We ran HSE06 on TaNb6Pd (I4/mmm) and found that its lowest zone-center optical phonon frequency (negative if imaginary) is 106.4 cm⁻¹.
When In6Al2O (Fm-3m) (at the lattice parameters of Sc6Al2O) is calculated with HSE06, the lowest zone-center optical phonon frequency (negative if imaginary) is -51.47 cm⁻¹.